Simulation summary

DFT (r2SCAN) gives interstitial H near the amorphous Al2O3/β-Ga2O3(-201) interface (4.7 Å into the amorphous Al2O3 from interface 1, bonded to 1 O at charge +1, bonded to 2 Al at charge -1) (remark: one site in one model; shallow levels aren't counted; its depth differs with its charge) a stable charge across the gap of β-Ga2O3 of 1 e.